| compound | system | theory | remark | result |
|---|---|---|---|---|
| clean Mo(110) | reaction Ru(chd)(CO)3 → Ru(chd)(CO)2* + CO* (Ru(chd)(CO)3 = tricarbonyl(1,3-cyclohexadiene)ruthenium), 1.12 nm² surface unit cell | r²SCAN+rVV10 | this method missed its lab check on barriers | activation barrier from the adsorbed state 0.36 eV; saddle-point energy relative to the isolated reactants -5.26 eV |
| amorphous InGaZnO4 with a low mass density of 5.53 g cm⁻³ | Ga atom (with a share of the trapped electrons; neighbours O at 1.86, 1.87 and 1.89 Å; nearest metal Zn at 2.50 Å; 1.62 Å from the defect) at an O vacancy (charge 0; the missing O was bonded to 2 In, 1 Ga and 1 Zn; nearest metals Zn at 1.5 Å, Ga at 1.6 Å, In at 2.3 Å, In at 2.6 Å and Zn at 3.8 Å) | r2SCAN meta-GGA | not checked against measurements; a learned potential made the glass; with the core hole its sign may differ | Ga 1s binding energy shift in the initial-state approximation, relative to the Ga mean in the pristine film 0.05 eV; initial-state Ga 1s core-level binding energy shift relative to the same atom in the defect-free structure 0.10 eV |
| dissociative attachment process e + FeOCl2 → O + FeCl2⁻ in the gas phase | - | B2GP-PLYP-D3(BJ)//ωB97X-D3(BJ) | not checked against measurements; spin-contaminated | thermochemical threshold at 0 K -0.62 eV |
| OH adlayer on Si-terminated Mo5Si3(110) | 1.01 nm² surface supercell | optB88-vdW//rev-vdW-DF2 | not checked against measurements; at best metastable in rev-vdW-DF2 | E_f per adsorbate at 15.9 nm⁻² (average, referenced to H2O(g) and H2(g)) -0.77 eV |
| the reaction cyclo[C(C)CHCHCHCH]* → cyclo[C(C)CCHCHCH]* + H* on Rh(111) | - | optB88-vdW//rev-vdW-DF2 | not checked against measurements | ΔE_rxn (species adsorbed separately) 0.59 eV |
| polar orthorhombic (space group No. 29) HfO2 co-substituted with La (12.5% of cation sites) and Ce (6.25% of cation sites) plus compensating O-site vacancies (3.12% of O sites) | relaxed lattice parameters and positions (zero stress), one Hf26La4Ce2O62 SQS, no configurational averaging | r²SCAN+rVV10 | the polar phase is strongly distorted | average Bader charge per La atom 2.15 e; average Bader charge per Hf atom 2.72 e; average Bader charge per Ce atom 2.40 e; average Bader charge per O atom -1.36 e |
| amorphous 1:2:1 indium-gallium-zinc oxide | O atom (bonded to 2 Ga and 1 Zn; to 3 Ga without the defect; 2.78 Å from the defect) at an O vacancy (charge +2; the missing O was bonded to 2 Ga and 1 Zn; nearest metals Zn at 2.1 Å, Ga at 2.7 Å, Ga at 2.9 Å, Ga at 3.3 Å and Ga at 3.3 Å) | r2SCAN meta-GGA | not checked against measurements; a learned potential made the glass; includes a lasting rearrangement of the glass; without the cell's charged background, about 0.2 eV higher per unit of positive charge; with the core hole its sign may differ | O 1s binding energy shift in the initial-state approximation, relative to the O mean in the pristine film -0.04 eV; initial-state O 1s core-level binding energy shift relative to the same atom in the defect-free structure 0.20 eV |
| BPSG with an atomic ratio B:P:Si = 3:2:14 (modeled as Si28B6P4O75) | one CO2 molecule, most stable site in a single supercell, center 2.88 Å from the nearest unperturbed host atom, shortest guest–host distance d(O–B) = 2.71 Å | rev-vdW-DF2 on r²SCAN+rVV10 geometries | not checked against measurements; the glass is a bond-switching model | solution energy (relative to the free gas, negative if bound) -0.25 eV |
| CHF3 on a-Al2O3 with 7.2 F per nm² | intact molecule, surface coverage 0.90 nm^-2 | r²SCAN+rVV10 | one small patch, and a learned potential made the glass; the surface is metastable, as it has a lower form | surface deformation energy 0.19 eV; distortion energy of the adsorbate, E_dist,ads 0.18 eV; interaction energy (E_int) of the distorted fragments, adsorbate and surface -1.13 eV; nonlocal dispersion contribution to the adsorption energy -0.17 eV; change in zero-point energy upon adsorption 0.03 eV; highest harmonic wavenumber of the adsorbate 3120 cm⁻¹ |
| H/NiAl(110) with 13.0 H atoms nm⁻² adsorbed on the originally clean surface | surface unit cell of 0.92 nm² | r²SCAN+rVV10 | - | mean Bader charge (added H bonded to 1 Al and 1 Ni) -0.55 e; mean H-Ni bond length (added H bonded to 1 Al and 1 Ni) 1.573 Å; mean H-Al bond length (added H bonded to 1 Al and 1 Ni) 1.784 Å |
| interstitially incorporated H close to where the HfO2/SiO2 stack meets a strained Si0.75Ge0.25(001) layer pseudomorphic to Si | 1.0 Å into the Si0.75Ge0.25 from interface 1, the upper (001) face of Si0.75Ge0.25 against SiO2, bonded to 2 Si at charge +1, bonded to 1 Si at charge -1 | TASK | one site in one model; shallow levels aren't counted; probably a metastable form; its depth differs with its charge | equilibrium charge state with EF = E_VBM of Si0.75Ge0.25 1 e; stable charge q at the Si0.75Ge0.25 conduction-band edge Fermi level position -1 e |
| reaction CF3CO(g) → CF3C(g) + O(g) | parent molecule: trifluoroacetyl radical | B2GP-PLYP-D3(BJ)//ωB97X-D3(BJ) | not checked against measurements | bond dissociation energy at 0 K 8.04 eV |